Crystal, Symmetry, Theory, Result
MgZn3Se4, I-42m, DFT (r2SCAN), density 4.72 g/cm³; energy above competing phases 11 meV/atom; cohesive energy 3.02 eV/atom
NiMo₁₂Si₃, Fm-3, DFT (r2SCAN), width of the hyperbolic range of photon energy 0.00 eV; chroma C* 3; lightness L* 82.5; redness a* -1; yellowness b* 3; least plasma energy over polarisations 3.18 eV
Zn₇Mo, Fm-3m, isotropic Eliashberg theory in r2SCAN, superconducting temperature by isotropic Eliashberg theory 0.0 K
Ti₂Si(112), I4/mcm, DFT (PBEsol), work function 3.76 eV